Within r2SCAN+rVV10, TiN (100) covered by Sb2Te (0001), lattice match 2 is found to have an ideal work of separation of 0.685 J m⁻², a minimum interfacial distance of 3.02 Å and a contact potential difference V_CPD of 1.70 eV. Within r2SCAN+rVV10, Ta3N5 (001) covered by As2Te3 (100) is found to have an ideal work of separation of 0.562 J m⁻², a minimum interfacial distance of 3.08 Å and an interface dipole potential of -0.187 eV. Within r2SCAN+rVV10, the Zr (0001)/rock salt-structured HfC (110) interface is found to have an ideal work of separation of 4.97 J m⁻², a work of adhesion (capped at twice the metal surface energy) of 3.90 J m⁻², a contact angle (CA) of 0 ° and a vertical distance across the interface of 2.02 Å. Within HSE06 with r2SCAN's spin-orbit shift, a vertical Bi2Se3/MoTe2 heterostructure of monolayers (remark: unreliable, as it has next to no gap) is found to have a calculated band gap E_g of MoTe2 of 1.37 eV and a calculated band gap E_g of Bi2Se3 of 0.915 eV. Within r2SCAN+rVV10, Ge (100) covered by CaS (100) is found to have a minimum interfacial distance of 2.51 Å and an interface dipole potential of -1.85 eV. Within r2SCAN+rVV10 with HSE06 band edges, a vertical WSeTe/Mo0.5W0.5Se2 heterostructure of monolayers (remark: this method failed a lab check: barrier for holes) is found to have a band offset VBM(Mo0.5W0.5Se2) − VBM(WSeTe) of -0.718 eV. Within r2SCAN+rVV10, Cu3PSe4 (110) covered by ZrN (100) is found to have a minimum interfacial distance of 2.63 Å and an interface dipole potential of -2.20 eV. a-HfSiO4 with a Pt3Cr overlayer was studied in r2SCAN (remark: a learned potential made the glass), where its work function of the separated electrode equals 4.82 eV and its work per unit area to separate the interface without relaxation equals 1.15 J m⁻². Within r2SCAN+rVV10 with HSE06 band edges, Fm-3m LuN(100) on P63mc ZnO(10-10) is found to have a band offset VBM(LuN) − VBM(ZnO) of 2.00 eV and a band offset CBM(LuN) − CBM(ZnO) of 0.542 eV. the SnS2 (0001)/cubic ZrO2 (111) heterointerface was studied in r2SCAN+rVV10 with HSE06 band edges, where its band offset VBM(SnS2) − VBM(ZrO2) equals 0.179 eV and its band offset CBM(SnS2) − CBM(ZrO2) equals -2.53 eV. the AuAl2 (111)/monolayer TiS3 junction was studied in r2SCAN+rVV10 with HSE06 band edges (remark: the sheet didn't stay whole; this method failed a lab check: a barrier's change between two contacts, against spectra), where its electron injection barrier equals 0.0787 eV and its hole injection barrier equals 1.04 eV. AlGaAs2 (100) [zincblende (110)] covered by LaGa2 (10-12) was studied in r2SCAN+rVV10, where its minimum interfacial distance equals 2.44 Å and its interface dipole potential equals -2.13 eV. GaP (110) with a PdCu3 (110) overlayer was studied in r2SCAN+rVV10 with HSE06 band edges (remark: this method failed a lab check: a barrier's change between two metals on one substrate), where its electron injection barrier equals 1.46 eV and its hole injection barrier equals 0.749 eV. Within r2SCAN+rVV10 with HSE06 band edges, P21/c Sr2B2O5(001) on P63/mmc WS2(0001) is found to have a band offset VBM(Sr2B2O5) − VBM(WS2) of -1.19 eV and a band offset CBM(Sr2B2O5) − CBM(WS2) of 3.47 eV. Within r2SCAN+rVV10, cubic CdS (111)A covered by CaZn2P2 (0001) is found to have an ideal work of separation of 0.969 J m⁻², a minimum interfacial distance of 2.52 Å and an interface dipole potential of 0.621 eV. Within r2SCAN with HSE06 band edges, a-ZrO2 with an Au3Hf overlayer (remark: a learned potential made the glass; doubtful) is found to have a hole injection barrier of 3.83 eV. Within r2SCAN+rVV10, MgBe2N2 (10-11) covered by PdTe2 (0001) (remark: this method failed a lab check: work of separation) is found to have an ideal work of separation of 0.433 J m⁻². Within a dielectric-dependent hybrid with spin–orbit coupling, β-Al1.25In0.25Ga0.5O3/β-Al1.5In0.5O3 on β-Ga2O3(001) (remark: this method failed a lab check: barrier for holes) is found to have a band offset VBM(β-Al1.25In0.25Ga0.5O3) − VBM(β-Al1.5In0.5O3) of -0.00986 eV. YCuS2 (101) covered by ZrSi2 (001), lattice match 2 was studied in r2SCAN+rVV10 (remark: this method failed a lab check: work of separation), where its ideal work of separation equals 1.35 J m⁻². Within r2SCAN+rVV10, La2GeI2 (0001) covered by K2PdCl6 (111) is found to have an ideal work of separation of 0.188 J m⁻², a minimum interfacial distance of 3.52 Å and an interface dipole potential of 0.912 eV. Within r2SCAN+rVV10, CuAl2 (211) covered by Nb5Si3 (110) is found to have an ideal work of separation of 3.67 J m⁻², a minimum interfacial distance of 2.38 Å and a contact potential difference V_CPD of -0.186 eV. Within r2SCAN+rVV10 with HSE06 band edges, P213 ZrOS(110) on Pnma LaInO3(100) is found to have a band offset VBM(ZrOS) − VBM(LaInO3) of 1.13 eV and a band offset CBM(ZrOS) − CBM(LaInO3) of 0.264 eV. P63/mmc WS2(0001) on C2/c Ta2O5(100) was studied in r2SCAN+rVV10 with HSE06 band edges, where its band offset VBM(WS2) − VBM(Ta2O5) equals 3.15 eV and its band offset CBM(WS2) − CBM(Ta2O5) equals -0.0331 eV. Within r2SCAN+rVV10 with HSE06 band edges, the Cu2O (110)/K3AuO (110) heterointerface is found to have a band offset VBM(Cu2O) − VBM(K3AuO) of 0.305 eV and a band offset CBM(Cu2O) − CBM(K3AuO) of 0.850 eV. Within r2SCAN+rVV10, Cs2S3 (110) covered by Au (111) is found to have a minimum interfacial distance of 2.45 Å and an interface dipole potential of 2.20 eV. Pm-3m LaAlO3(100) on P63mc MgTe(11-20) was studied in r2SCAN+rVV10 with HSE06 band edges, where its band offset VBM(LaAlO3) − VBM(MgTe) equals -0.636 eV and its band offset CBM(LaAlO3) − CBM(MgTe) equals 1.12 eV. YCo5 (0001) covered by WN (0001) was studied in r2SCAN+rVV10, where its ideal work of separation equals 6.55 J m⁻², its minimum interfacial distance equals 2.59 Å and its contact potential difference V_CPD equals 0.784 eV. AlN (11-20) covered by HfW2 (110) was studied in r2SCAN+rVV10 (remark: this method failed a lab check: work of separation), where its ideal work of separation equals 2.92 J m⁻². Within r2SCAN+rVV10, Cu2ZnSnS4 (001) covered by TbN (100) is found to have a minimum interfacial distance of 1.98 Å. GeS (100) covered by SnTe (100) was studied in r2SCAN+rVV10, where its ideal work of separation equals 0.438 J m⁻², its minimum interfacial distance equals 3.40 Å and its interface dipole potential equals -0.00458 eV. the PtTe/monolayer WSSe (Se side down) junction was studied in r2SCAN+rVV10 with HSE06 band edges (remark: this method failed a lab check: a barrier's change between two contacts, against spectra), where its electron injection barrier equals 1.42 eV and its hole injection barrier equals 0.510 eV. Within r2SCAN+rVV10 with HSE06 band edges, the Cu2CdSnS4 (001)/AgCuS (010) heterointerface is found to have a band offset VBM(Cu2CdSnS4) − VBM(AgCuS) of -0.0156 eV and a band offset CBM(Cu2CdSnS4) − CBM(AgCuS) of -0.0743 eV.